DFT results

| Crystal | Symmetry | Method | Remark | Result |
|---|---|---|---|---|
| HfZr$_3$SSe$_7$ | P3m1 | r²SCAN+D3(BJ) | doubtful: two programs disagree under rVV10 | directionally averaged hole effective mass (harmonic mean) 0.294 m_e |
| CsRbS | P4$_2$/mmc | r²SCAN+rVV10 | - | directionally averaged hole effective mass (harmonic mean) 2.146 m_e |
| CsAcSe$_2$ | P6$_3$/mmc | LDA (VWN) | - | directionally averaged hole effective mass (harmonic mean) 0.898 m_e |
| BeZn$_5$Se$_6$ | P3m1 | r²SCAN | - | directionally averaged hole effective mass (harmonic mean) 0.372 m_e |
| Li$_2$Sr$_2$PBi | P-6m2 | r²SCAN | - | directionally averaged hole effective mass (harmonic mean) 0.253 m_e |
| Cd$_4$S$_3$O | P-43m | GGA-PBEsol | - | directionally averaged hole effective mass (harmonic mean) 0.156 m_e; shear modulus (VRH average) 16.08 GPa; VRH-averaged elastic modulus E 44.79 GPa; highest zone-center phonon frequency of the computed cell 369.3 cm-1; ΔH$_{mix}$ relative to CdS (F-43m) and CdO (F-43m) 38.77 meV atom⁻¹; Poisson's ratio (Hill) 0.393 |
| Sr$_2$CdO$_3$ | Immm | r²SCAN | doubtful | directionally averaged hole effective mass (harmonic mean) 1.162 m_e |
| Sr$_2$HfZrO$_6$ | Pm | GGA-PBEsol | doubtful | directionally averaged hole effective mass (harmonic mean) 3.019 m_e |